DFT results

1. AlNiRuNb in I4̄m2, tetragonal, at 6 GPa: HSE03+SOC average volume per atom 13.5 A^3/atom